| Formula | Space group | System | Theory | Result |
|---|---|---|---|---|
| Ag<sub>2</sub>GeSbS<sub>4</sub> | No. 31 | - | hybrid DFT (HSE06) | density of states N(E) averaged over approximately E<sub>F</sub> ± 0.4 eV 0.095 states/eV per atom |
| (100)-oriented MgHg<sub>2</sub>Zn<sub>2</sub>Se<sub>5</sub> surface | No. 119 | 6.2 Å thick | DFT (PBEsol) | E<sub>surf</sub> 0.36 J m⁻² |